α-cristobalite SiO2(101) slab with single (Q3) silanols at a coverage of 4.9 nm⁻², Si atom (in H2ISi; bonded to 2 H and I, and to O of the surface) of the adsorbed product of the step O-H* + SiH2I2 → O-SiH2I* + HI, adsorbed at a surface density of 0.61 × 10¹⁴ per cm² by HSE06 ΔSCF on r²SCAN+rVV10 geometries (remark: not checked against measurements; the product may have lower forms) -> Si 2p3/2 core-level shift (CLS) referenced to Si with 2 H and 2 I neighbors in the free SiH2I2 molecule -0.18 eV
the reaction Nb(CH3)3Cl2* + SiI3* → Nb(CH3)3Cl* + SiClI3* on Si-terminated NbSi2(10-12) by harmonic transition-state theory on r²SCAN+rVV10//rev-vdW-DF2 (remark: the same calculation in rev-vdW-DF2 missed its lab check on barriers; only an estimate, as no saddle converged) -> 200 °C forward rate constant per site at unit coverages, log10(k/s⁻¹) 1.9, 300 °C forward rate constant per site at unit coverages, log10(k/s⁻¹) 4.4, 400 °C forward rate constant per site at unit coverages, log10(k/s⁻¹) 6.1, log10 of the site-normalized backward rate constant in s⁻¹ at unit coverages, 300 °C 8.5
MoCl5 adsorbed at the bare (-111) face of monoclinic HfO2, adsorbed without dissociation, 0.76/nm² by r²SCAN+rVV10 (remark: not checked against measurements; at best metastable, as a reacted form is lower in r2SCAN+rVV10) -> ΔE_ads (negative means binding) -3.59 eV
gas-phase reaction Al(C2H5)2(acac) → Al(CH3C(O)CHC(CH2)O)(C2H5) + C2H6, acac: acetylacetonate by CCSD(T)//PBE0-D3(BJ) (remark: the same calculation in ωB97M-V missed its lab check on main-group barriers) -> ΔH‡(298 K), single step 220.8 kJ mol⁻¹
an extra Mg atom in amorphous SiOₓ with x = 1.5, Fermi level at mid-gap by PBEsol on r²SCAN geometries (remark: not checked against measurements; the glass is a bond-switching model; no lower charge was tried) -> energetically favoured charge state 0.00 e
amorphous In-Ga-Zn oxide (In:Ga:Zn = 5:1:6), Zn atom (bonded to 4 O; 2.42 Å from the defect) at interstitial H (charge -1; as H on metal; nearest metals In at 1.9 Å, Zn at 1.9 Å, Zn at 2.4 Å, In at 2.5 Å and Ga at 3.2 Å) by LAK on r²SCAN geometries (remark: such values missed their lab check; a learned potential made the glass; usually not the lowest form at this charge) -> ⁶⁷Zn C_Q 11.5 MHz
pair of neutral Ge and Rb atoms in vacuum, lowest state found, referenced to the free atoms by scalar-relativistic MP2 (remark: not checked against measurements) -> pair interaction energy at an interatomic distance of 2.6 Å -0.786 eV
clean Cu(111) surface after uptake of 9.1 S atoms/nm², reaction S(g) → S(surface), in-plane supercell area: 0.66 nm2 by r²SCAN+rVV10 (remark: this method missed its lab check; a rebuilt layer, which a real surface needn't reach) -> average reaction energy from zero to this coverage -4.28 eV
Rh(111)-supported Rh5 cluster, prior to any reaction with the substrate by DFT-PBEsol (remark: the same calculation in r2SCAN+rVV10 missed its lab check; its magnetic state differs between methods) -> energy of the heaped or upright form less the flat-lying form 0.97 eV
a Ge dangling bond (backed by two Ge and one O) near the interface of HfO2 on Ge(001), 0.3 Å into the Ge from interface 2, the lower (001) face of Ge against HfO2, Fermi level at the VBM of Ge, against H2 molecules by DFT-HSE06 (remark: one site in one model; not checked against measurements) -> formation energy relative to the H-passivated site (q = +1) 1.02 eV, formation energy relative to the H-passivated site (q = 0) 0.76 eV, formation energy relative to the H-passivated site (q = -1) 0.79 eV
gas-phase dissociation CHCl=CHCl⁻ (much stretched) → CHClCH⁻ (as loosely held pieces) + Cl, parent molecule: (Z)-1,2-dichloroethylene by ωB97M-V//ωB97X-D3(BJ) (remark: not checked against measurements) -> dissociation energy D_0 0.89 eV
InGaZnO4 (space group P2/m), interstitial N, with its cations ordered, net spin 0 μB at charge +3 and 1 μB at charge +2 by DFT-HSE06 (remark: an unsure charge correction; such energies were too low in their lab check) -> E_em for electron capture at q = +3 (vertical, if radiative) 0.58 eV, optical ionization energy (vertical) for hole detrapping from charge +3 2.44 eV
In-Ga-Zn oxide (amorphous, 10:1:1 metal atomic ratio), In atom (bonded to 6 O; 2.61 Å from the defect) at interstitial H (charge +1; as a hydroxyl; nearest metals Zn at 2.4 Å, In at 2.6 Å, Ga at 2.6 Å, In at 2.7 Å and In at 2.8 Å) by DFT-r2SCAN (remark: such values missed their lab check, which had only other elements; a learned potential made the glass; the sign means little, as η is near 1) -> ¹¹⁵In NMR quadrupolar coupling parameter C_Q -123 MHz, EFG tensor asymmetry 0.95
hydroxylated α-Al2O3(0001) slab carrying 15.3 bridging OH groups per square nanometer of surface, Cl atom (bonded to Al; accepting 2 H bonds from O) of intact adsorbed AlMe2Cl, adsorbed at a surface density of 0.73 × 10¹⁴ per cm² by HSE06 ΔSCF on r²SCAN+rVV10 geometries (remark: not checked against measurements) -> core-level Cl 2p3/2 binding-energy shift (relative to Cl bonded to Al in gaseous AlMe2Cl) -2.64 eV
product complex (PC) for the ligand exchange WOF4(g) + AlH3(g) → WH(O)F3(g) + AlH2F(g), spin singlet by ωB97X-V -> separation of the aluminum and fluorine atoms between which the reaction forms a bond 1.78 Å, Mayer bond order of the Al–F bond formed in the reaction 0.68
missing oxygen atom in amorphous In-Ga oxide with an In-to-Ga atomic ratio of 1:2, 180-atom supercell, sample 3 by DFT-HSE06 (remark: a learned potential made the glass; not checked against measurements; the RPA puts such levels lower in energy) -> E_C − ε(+2/0) with each charge state at its lowest-energy site -0.15 eV